First-principles data

| Crystal | Symmetry | Case | Method | Result |
|---|---|---|---|---|
| tetragonal VScGe | P4/nmm, no. 129 | (001) face | r2SCAN | E<sub>surf</sub> 1.08 J/m² |
| monoclinic La<sub>2</sub>SiO<sub>5</sub> | - | - | r2SCAN | self-trapping energy of the hole polaron 0.64 eV; ε<sub>STH</sub> − ε<sub>VBM</sub> 1.70 eV |
| monoclinic MgAg<sub>2</sub>SiSe<sub>3</sub>S | Cm, no. 8 | (001) face | r2SCAN | E<sub>surf</sub> 0.32 J/m² |
| Zn5Te4Se | P21 | - | r2SCAN | calculated density 5.57 g/cc; energy above the convex hull of competing phases 14 meV/atom; E<sub>coh</sub> per atom 2.51 eV per atom |